First-principles data

tetragonal HfNiGa2 (space group I4mm)
functional: DFT (r2SCAN)
resistivity × MFP, worst axis: 43.9 ×10⁻¹⁶ Ω m²

tetragonal TaPt6Zn (space group P4/mmm)
functional: DFT (r2SCAN)
resistivity × MFP, worst axis: 18.5 ×10⁻¹⁶ Ω m²